First-principles data

Formula; Space group; System; Theory; Remark; Substitutional energy [eV]
Ta2 Te3; -; sulfur incorporated on the tellurium sublattice (site 2 of 3) in a sheet, 1/18 substitution; PBEsol; -; -1.01
Sb2 Ti6 V1; P-62m; lead incorporated on the antimony sublattice, 1/6 substitution; PBEsol; -; 1.31
2H-niobium disulfide; -; palladium incorporated on the niobium sublattice, 1/8 substitution; SCAN; doubtful: it includes the strain energy of another functional's geometry; 2.98
distrontium cuprate; Immm; chlorine incorporated on the oxygen sublattice (next to 2 Cu), 1/15 substitution; PBEsol; -; 2.37
Mg6 Sn2 Sr1; P4/mmm; bismuth incorporated on the tin sublattice, 1/8 substitution; r2SCAN+SOC; doubtful: it includes the strain energy of another functional's geometry; 0.00
δ′-strontium metasilicate; P21/c; hydrogen incorporated on the oxygen sublattice (site 3 of 6), 1/24 substitution; r2SCAN; -; 6.97
Co2 Cu1 Nb1; Fm-3m; nickel incorporated on the copper sublattice, 1/8 substitution; vdW-DF-cx; doubtful: it includes the strain energy of another functional's geometry; 0.00
L12 PdCu3; Pm-3m; Nb substituting for Cu, 1 in 24; r2SCAN; -; -0.04
Fe1 Ga2 Ir4 Zn1; P4/mmm; germanium incorporated on the gallium sublattice (site 1 of 2), 1/8 substitution; SevenNet-l3i5 (machine-learned potential); doubtful: it relaxed to a cell whose proportions differ from the given one's by over 8%; 0.48
Ag1 La2 Rh4 Sn3; C222; arsenic incorporated on the tin sublattice (8-fold site), 1/9 substitution; PBEsol; -; -0.26
MgNi2Cu3; P6/mmm; Li substituting for Mg, 1 in 6; MS-PBEl; -; 0.94
Al1 N2 Y1; P-4m2; cadmium incorporated on the aluminum sublattice, 1/8 substitution; PBEsol; -; 3.21